Computed values

Compound  Space group  Case  Functional  Shortest Cl-Cu distance [Å]  Displacement of Cl off the lattice site [Å]
cubic Cu  Fm3̄m  Ag-Cl complex formed by replacing two Cu atoms with one Ag and one Cl, 108-site supercell, 2.82 Å apart, on lattice sites 2.53 Å apart, sharing no host neighbours  r2SCAN meta-GGA  2.38  0.30